Computed values

r2SCAN+rVV10 gives CF3COOH on clean monoclinic HfO2(-111) (molecularly adsorbed at 0.76 per nm²) (remark: at best metastable, as a reacted form is lower in r2SCAN+rVV10; a bond of the surface opens) a shortest bond from adsorbate O to surface Hf of 2.05 Å, a shortest bond from adsorbate C to surface O of 1.40 Å, a shortest hydrogen bond (O-H···O, from the adsorbate's H to the acceptor) of 1.81 Å, a largest change in C-O bond length on adsorption of 0.138 Å, a largest change in O-H bond length on adsorption of 0.026 Å and a largest change in C-F bond length on adsorption of 0.014 Å.